First-principles data

Task: estimate the r2SCAN+rVV10 result for AgBiTe2 (R-3m).
Answer: mass per unit volume 8.18 g/cm³, ΔE vs. competing phases 13 meV atom⁻¹, cohesion energy 2.87 eV per atom and N(EF) 0.04 per eV per atom
In experiments on AgBiTe2 (phase not stated), the density is 8.14 g/cm³ (X-ray density).

Task: estimate the r2SCAN+rVV10 result for Ba₂BiO₃I (P2₁/m, No. 11).
Answer: mass per unit volume 6.03 g/cm³, ΔE vs. competing phases 29 meV atom⁻¹ and cohesion energy 4.69 eV per atom